{"formula": "Ba8Bi5S", "sg": "#82", "xc": "r2SCAN+rVV10", "electrons per atom (filled shells, Ba 5p)": 6.0, "band centre from the Fermi level (filled shells, Ba 5p) [eV]": -13.45, "electrons per atom (filled shells, Bi 6s)": 1.8, "band centre from the Fermi level (filled shells, Bi 6s) [eV]": -9.37, "electrons per atom (filled shells, Bi 6p)": 4.8, "band centre from the Fermi level (filled shells, Bi 6p) [eV]": -0.83}
{"formula": "LaRhAuAl2", "sg": "P4/nmm", "xc": "r2SCAN", "states at the Fermi level [per eV per atom]": 0.50}
{"formula": "Co6GaY12", "sg": "#204", "xc": "r2SCAN", "bulk modulus [GPa]": 52}
{"formula": "Fe4Hf3Sc", "sg": "#166", "xc": "r2SCAN", "electrons per atom (filled shells, Sc 3d)": 2.0, "band centre from the Fermi level (filled shells, Sc 3d) [eV]": -1.73, "electrons per atom (filled shells, Hf 5d)": 3.2, "band centre from the Fermi level (filled shells, Hf 5d) [eV]": -2.14, "electrons per atom (filled shells, Fe 3d)": 7.0, "band centre from the Fermi level (filled shells, Fe 3d) [eV]": -1.32}